Formula, Symmetry, Case, Theory, IP [eV]
Hf₂SnSe₆, -, "Pb_{Sn} defect in a sheet, 1 in 4", r²SCAN+rVV10, 6.2
SiAsS, -, two-dimensional structure, DFT (r2SCAN), 5.8
AgSbS, Pnma, "(100) surface, 6.2 Å film", r²SCAN+D3(BJ)-ATM, 4.9
Cs2BaCd2Te4, C2/m, "(010) surface, 4.7 Å film", DFT (PBEsol), 4.3